Simulation summary

When an O atom (bonded to 2 H, and to Hf of the surface; donating an H bond to O) of intact adsorbed H2O on pristine monoclinic HfO2(-111) (coverage 0.76 per nm²) is calculated with r2SCAN on r2SCAN+rVV10 geometries (remark: at best metastable, as a reacted form is lower), the ground-state Bader charge of O is -1.30 e, the final-state partial charge on O from Bader analysis, including the charge of the core hole is -0.98 e and the increase in the adsorbate's Bader electron population with the core hole (an overestimate of the charge transfer) is 0.25.